Computed values

| Formula | Space group | System | Theory | Remark | Result |
|---|---|---|---|---|---|
| Ca2PbMnO6 | I4/m | - | DFT (PBEsol) | doubtful | mh* (harmonic average over directions) 2.509 mₑ |
| RbBSe3 | P21/c | - | DFT (r2SCAN) | - | mh* (harmonic average over directions) 1.200 mₑ |
| AuAl5S8 | F-43m | - | DFT (r2SCAN) | - | mh* (harmonic average over directions) 0.938 mₑ |
| ScAlAs2 | R3m | - | DFT (PBEsol) | - | mh* (harmonic average over directions) 0.454 mₑ |
| La3Y3TaNbO14 | P1 | - | revTPSS | - | mh* (harmonic average over directions) 1.904 mₑ |
| HfSn3O8 | Pmmm | - | DFT (r2SCAN) | - | mh* (harmonic average over directions) 0.962 mₑ |
| CdZnGe4O10 | Amm2 | - | DFT (PBEsol) | - | mh* (harmonic average over directions) 1.372 mₑ |
| In6Ga2Se5S3 | P3m1 | -3% uniaxial strain parallel to [1-100] | PBE+D3(BJ) | - | mh* (harmonic average over directions) 0.227 mₑ; strain energy 4.947 meV atom⁻¹; σ_uniaxial (tensile > 0) -1.934 GPa |
| RbNbN2 | R-3m | - | PW91 | - | mh* (harmonic average over directions) 0.318 mₑ |
| BeCd2ZnSe4 | Pm | (100) in-plane biaxial strain of +1.5% | mBJ | - | mh* (harmonic average over directions) 0.530 mₑ |
| HfZrGe2O8 | Pmmm | (001) in-plane biaxial strain of +1% | DFT (PBE) | - | mh* (harmonic average over directions) 2.075 mₑ; strain energy 3.628 meV atom⁻¹; mean in-plane normal stress in the tension-positive convention 4.938 GPa |
| Sn2GeSi3N8 | Pm | - | PW91 | doubtful | mh* (harmonic average over directions) 1.608 mₑ |